At the r²SCAN+rVV10 on r²SCAN geometries level, Co_i in amorphous CaMgSi2O6 (mean over cells' lowest sites) (remark: not checked against measurements; a learned potential made the glass) shows an ε(+2/+3) − Ev of 0.45 eV, an ε(+1/+2) − Ev of 2.85 eV, an ε(0/+1) − Ev of 3.40 eV and an acceptor ionization energy (-1/0) of 3.90 eV.

According to HSE06 hybrid DFT, a Hg(C) center in C (Fd-3m, no. 227) (net spin 1 μB at charge -1 and 0 μB at charge -2) has an ε(-2/-1) − Ev of 3.76 eV and an Ec − ε(-2/-1) of 1.54 eV.

At the r²SCAN+rVV10 + spin-orbit coupling level, hydrogen ad-atom on a free-standing SnO sheet one layer thick (remark: an unsure charge correction; such values missed their lab check) shows an ε(-2/-1) − Ev of 4.14 eV, an Ec − ε(-2/-1) of -0.73 eV and an ε(-1/-2) vs. vacuum of -1.72 eV.

At the dielectric-dependent range-separated hybrid r²SCAN level, Zr_S point defect in suspended monolayer 1T-ZrS2 (remark: a charge is only barely stable; such values missed their lab check) shows an ε(-2/-1) − Ev of 2.81 eV, an Ec − ε(-2/-1) of 0.05 eV and an ε(-1/-2) vs. vacuum of -4.70 eV.

According to HSE06 hybrid DFT, a Mo(Sc) center in ScAl7N8 (Cm, no. 8) (an ordered alloy) (remark: less sure for a partly filled d or f shell; the host's gap may be too narrow) has an acceptor ionization energy (-1/0) of 4.45 eV and an Ec − ε(-1/0) of 0.93 eV.

According to HSE06 hybrid DFT, a Mo(i) center in GeSi3 (P-4m2, no. 115) (an ordered alloy) (remark: a lower state may be missing; less sure for a partly filled d or f shell; this method missed its lab check) has an ε(0/+1) − Ev of 0.31 eV and a donor ionization energy (0/+1) of 0.62 eV.

According to r2SCAN meta-GGA, a vacancy of O in α-Al2O3 (R-3c) (in its lowest form at each charge) (remark: not checked against measurements) has an ε(0/+1) − Ev of 3.32 eV, a pressure coefficient of the (+1/0) transition level relative to the valence band maximum of -12 meV/GPa and a pressure coefficient of the (+1/0) transition level relative to the conduction band, as depth below the CBM of 61 meV/GPa.

At the G₀W₀@r²SCAN + r²SCAN relaxation energies level, a Sn(C) center in 4H-SiC (on the 2b site with 4 Si neighbours at a mean 1.88 Å) (remark: the host's gap may be too narrow; not converged with the cell's size; not checked against measurements) shows an ε(+1/+2) − Ev of 0.50 eV and an ε(0/+1) − Ev of 1.01 eV.

At the r²SCAN+rVV10 level, Cr on Mo's site in free-standing monolayer 2H-MoS2 (remark: such values missed their lab check) shows an ε(0/+1) − Ev of -0.27 eV, a donor ionization energy (0/+1) of 2.04 eV, an ε(+1/0) vs. vacuum of -6.43 eV, an acceptor ionization energy (-1/0) of 1.68 eV, an Ec − ε(-1/0) of 0.09 eV and an ε(0/-1) vs. vacuum of -4.48 eV.

According to G₀W₀@r²SCAN + r²SCAN relaxation energies, a Rh(Mg) center in MgO (Fm-3m, no. 225) (remark: less sure for a partly filled d or f shell; the host's gap may be too narrow; not converged with the cell's size; not checked against measurements) has an ε(0/+1) − Ev of 4.35 eV.

At the r²SCAN with HSE06 band edges level, C on O's site in beta-Ga2O3 (C2/m) (on the 4i site with 3 Ga neighbours at a mean 1.87 Å) (remark: the host's gap may be too narrow) shows an acceptor ionization energy (-1/0) of 3.44 eV and an Ec − ε(-1/0) of 0.76 eV.

According to PBEsol on r²SCAN geometries, an interstitial Cu in organosilicate glass (SiCOH) with CH2 making up a quarter of the inter-silicon bridges (mean over cells' lowest sites) (remark: not checked against measurements; the glass is a bond-switching model; an electronic state is unsure; inside a band) has an ε(+1/+2) − Ev of -0.86 eV.

According to HSE06 hybrid DFT, a Co(B) center in cubic BN (in its lowest form at each charge) (remark: the spin is unsure; not checked against measurements) has an acceptor ionization energy (-1/0) of 2.16 eV, a pressure coefficient of the (0/-1) transition level relative to the valence band maximum of 9 meV/GPa and a pressure coefficient of the (0/-1) transition level relative to the conduction band, as depth below the CBM of -5 meV/GPa.

According to r²SCAN with HSE06 band edges, interstitial Cl in alpha-AlF3 (R-3c) (remark: a lower state may be missing; an unsure finite-size correction; the carriers may be the host's own; a charge may not be stable; the host's gap may be too narrow) has an ε(+1/+2) − Ev of 1.35 eV and an Ec − ε(+1/+2) of 9.17 eV.

At the HSE06 hybrid DFT level, a Sn(La) center in rhombohedral LaAlO3 (remark: r2SCAN misplaces the host's 4f levels; the host's gap may be too narrow; this method missed its lab check) shows an ε(-1/+1) − Ev of 2.39 eV and an Ec − ε(-1/+1) of 3.02 eV.

At the rev-vdW-DF2 level, C_S in freestanding 1L WS2 (2H phase, biaxial strain ε = +4%) (remark: such values missed their lab check) shows an acceptor ionization energy (-1/0) of 1.07 eV, an Ec − ε(-1/0) of -0.07 eV and an ε(0/-1) vs. vacuum of -4.66 eV.

According to HSE06 hybrid DFT, Al on Ti's site next to N on O's site in anatase TiO2 (I41/amd) (in its lowest form at each charge) (remark: not checked against measurements) has an ε(+1/+4) − Ev of 2.28 eV, a pressure coefficient of the (+4/+1) transition level relative to the valence band maximum of -18 meV/GPa and a pressure coefficient of the (+4/+1) transition level relative to the conduction band, as depth below the CBM of 17 meV/GPa.

According to r²SCAN+rVV10 + spin-orbit coupling, In substitutional at the Se site of freestanding single-layer InSe (remark: such values missed their lab check) has an acceptor ionization energy (-1/0) of 1.63 eV, an Ec − ε(-1/0) of 0.42 eV and an ε(0/-1) vs. vacuum of -4.61 eV.

According to DD-r²SCAN, a Mo(Ga) center in wurtzite GaN (net spin 0 μB at charge +3 and 1 μB at charge +2) has an ε(+2/+3) − Ev of 1.01 eV and an Ec − ε(+2/+3) of 2.68 eV.

At the HSE06 hybrid DFT level, a Ta(i) center in HfZrO4 (Cmmm, no. 65) (remark: a lower state may be missing; spin-orbit coupling matters here, and is left out; less sure for a partly filled d or f shell; a charge may not be stable; the carriers may be the host's own; the host's gap may be too narrow; this method missed its lab check) shows an ε(-2/-1) − Ev of 5.00 eV, an Ec − ε(-2/-1) of 0.32 eV, an ε(-3/-2) − Ev of 5.09 eV and an Ec − ε(-3/-2) of 0.23 eV.

At the HSE06 hybrid DFT level, the (V(O) + Ga(Zn)) complex in InGaZnO4 (P2/m, no. 10) (with its cations ordered, on the O site with 3 In + 1 Zn neighbours at a mean 2.12 Å, net spin 0 μB at charge +3 and 1 μB at charge +2) (remark: one charge is never the lowest (negative U); the pair isn't bound at some charges) shows an ε(+2/+3) − Ev of 2.42 eV and an Ec − ε(+2/+3) of 0.60 eV.

According to r²SCAN+rVV10, Zr_W with adjacent adsorbed H in monolayer 2H-WSe2 without substrate (remark: the same atoms are lower as another defect; such values missed their lab check) has an acceptor ionization energy (-1/0) of 0.53 eV, an Ec − ε(-1/0) of 1.17 eV and an ε(0/-1) vs. vacuum of -4.81 eV.

According to r²SCAN with HSE06 band edges, a Pd(i) center in ferroelectric orthorhombic HfO2 (remark: a lower state may be missing; less sure for a partly filled d or f shell; a charge may not be stable; the host's gap may be too narrow) has an ε(-3/-2) − Ev of 5.44 eV, an Ec − ε(-3/-2) of 0.64 eV, an ε(-4/-3) − Ev of 5.50 eV and an Ec − ε(-4/-3) of 0.59 eV.

At the r2SCAN meta-GGA level, a Zn(Al) center in w-AlN (in its lowest form at each charge) (remark: one charge would lose its carrier to a band; not checked against measurements) shows an ε(0/+1) − Ev of -0.10 eV, a pressure coefficient of the (+1/0) transition level relative to the valence band maximum of -2 meV/GPa and a pressure coefficient of the (+1/0) transition level relative to the conduction band, as depth below the CBM of 44 meV/GPa.